Q: What does AM05 give for ordered SnZnSe1.75Te0.25 [No. 156]?
A: The density of states N(E) averaged over approximately EF ± 0.4 eV is 0.241 states/eV per atom.

Task: estimate the r²SCAN result for ReTiV2S8 [No. 25].
Answer: density of states N(E) averaged over approximately EF ± 0.4 eV 0.198 states/eV per atom, spin polarisation of the electronic states near the Fermi level 51.47 % and max. atomic spin moment ms 0.904 μ_B

Task: estimate the HSE06 result for MoHf4Se5Te5 [No. 156].
Answer: density of states N(E) averaged over approximately EF ± 0.4 eV 0.203 states/eV per atom

Task: estimate the r2SCAN+D3(BJ) result for Mo3NbS7Se [No. 156].
Answer: density of states N(E) averaged over approximately EF ± 0.4 eV 0.201 states/eV per atom

Task: estimate the rVV10 result for C20H20AsF6O4S12 [No. 2].
Answer: density of states N(E) averaged over approximately EF ± 0.4 eV 0.072 states/eV per atom

Q: What does PBEsol give for CrMo4Si3 [No. 140] (-1% biaxial strain in the (100) plane)?
A: The density of states N(E) averaged over approximately EF ± 0.4 eV is 0.682 states/eV per atom, the strain energy is 4.019 meV/atom and the mean in-plane stress (negative in compression) is -4.773 GPa.

Task: estimate the MGGAC result for ordered NiTe0.5Se1.5 [No. 6].
Answer: density of states N(E) averaged over approximately EF ± 0.4 eV 0.429 states/eV per atom

Q: What does r²SCAN give for ordered ZrNbAl0.5Ga0.5 [No. 129]?
A: The density of states N(E) averaged over approximately EF ± 0.4 eV is 0.811 states/eV per atom.